{"compound": "TiN(001)/monoclinic HfO₂(010)/TiN(001) capacitor", "system": "Hf atom (bonded to 7 O at 1.96 to 2.78 Å; 2.9 Å into the monoclinic HfO2(010) from the electrode's outer plane) in a stack", "method": "r2SCAN ΔSCF", "remark": "atoms' shifts narrowly missed their lab check; one small model of the interface; the stack has a lower, rebuilt form; a final state screened by an electron from the metal, up to 1 eV under the poorly screened one; the oxide's binding energies are probably too high", "offset of the solid's Fermi-referenced Hf 4f binding energy from the vacuum-referenced Hf 4f ionization energy of gaseous HfF₄ [eV]": -8.04}